Calculated properties

Q: What does TASK give for an N vacancy near the SiO2/Si3N4 interface (z = 0.7 Å into amorphous Si3N4, with z = 0 at interface 1) (remark: one site in one model; the defect moves or rebonds away from this site; the same calculation in HSE06 missed its lab check)?
A: The +1/-1 CTL referenced to the VBM of amorphous Si3N4 is 2.58 eV.